DFT results

With TPSS, we obtain for Ti2HfCN2 [P3m1] (remark: doubtful: it includes the strain energy of another functional's geometry) a formation enthalpy of -1.56 eV per atom.
With DFT-PBEsol, we obtain for SiGeAs2O [P21, No. 4] a formation enthalpy of -0.54 eV per atom.
Calculations on B20 FeSi with TPSS (remark: doubtful: it includes the strain energy of another functional's geometry) yield a formation enthalpy of -0.58 eV per atom. In the lab, it shows a formation enthalpy of -19.2 kcal/mol (298 K, listed as formation energy).
With RPBE, we obtain for PtNiAl4 [I422, No. 97] a formation enthalpy of -0.57 eV per atom.
Calculations on Mn2CoPd [P4/mmm, No. 123] with DFT (r2SCAN) (remark: doubtful: it includes the strain energy of another functional's geometry) yield a formation enthalpy of -0.34 eV per atom.
With r2SCAN+rVV10, we obtain for CeLaFe4 [F-43m, No. 216] (remark: doubtful: it includes the strain energy of another functional's geometry) a formation enthalpy of 0.19 eV per atom.
Calculations on Sn3S5Se [P3m1] with r2SCAN+D3(BJ) (remark: doubtful: it includes the strain energy of another functional's geometry) yield a formation enthalpy of -0.57 eV per atom.
Calculations on HfO2 [Pbcn, No. 60] with SCAN (remark: doubtful: it includes the strain energy of another functional's geometry) yield a formation enthalpy of -3.90 eV per atom. In experiments on HfO2 (phase not stated), the formation enthalpy is -1113.5 kJ/mol (298 K).
With rev-vdW-DF2, we obtain for IrCu [Cmmm, No. 65] (remark: doubtful: it includes the strain energy of another functional's geometry) a formation enthalpy of 0.20 eV per atom.
Calculations on ZrGe3O8 [C2/m] with DFT-PBEsol yield a formation enthalpy of -2.15 eV per atom.
With DFT-PBEsol, we obtain for L12 Ni3Pd (spin-polarized, FM) a formation enthalpy of 0.03 eV per atom.
Calculations on HfNbGe4 [F222, No. 22] with DFT-PBE yield a formation enthalpy of -0.39 eV per atom.
Calculations on AuGaSeTe [R3m, No. 160] with PBE+D3(BJ) yield a formation enthalpy of -0.09 eV per atom.
Calculations on WPBr [P-6m2, No. 187] with DFT (LDA) yield a formation enthalpy of -0.05 eV per atom.
With DFT (r2SCAN), we obtain for half-Heusler LuAuSn a formation enthalpy of -0.90 eV per atom.
With DFT-PBEsol, we obtain for Ta2V3Si [P63/mmc, No. 194] a formation enthalpy of -0.37 eV per atom.
Calculations on LiCd [Pm-3m, No. 221] with DFT-PBEsol yield a formation enthalpy of -0.26 eV per atom.
With SevenNet-l3i5+D3(BJ) (machine-learned potential), we obtain for CuBiSCl2 [Cmcm, No. 63] a formation enthalpy of -0.70 eV per atom.
Calculations on Zn3P2 [Pn-3m, No. 224] with DFT (r2SCAN) yield a formation enthalpy of -0.07 eV per atom. Experimentally, Zn3P2 (P42/nmc) has a formation enthalpy of -159.1 kJ/mol (298 K).
Calculations on Cd3SeTe2 [C222, No. 21] with DFT (r2SCAN) yield a formation enthalpy of -0.52 eV per atom.
Calculations on Fe2Co3Pt7Ni2 [P4mm, No. 99] with SevenNet-0 (machine-learned potential) yield a formation enthalpy of -0.08 eV per atom.
Calculations on In3Al2P4Sb [Cm, No. 8] with PET-OMAD-S (machine-learned potential) yield a formation enthalpy of -0.26 eV per atom.
Calculations on CaCo2O4 [Pmmn, No. 59] with DFT (r2SCAN) yield a formation enthalpy of -1.95 eV per atom.
Calculations on Hf3Co3Ge2Si [P-62m, No. 189] with PW91 (remark: doubtful: it includes the strain energy of another functional's geometry) yield a formation enthalpy of -0.66 eV per atom.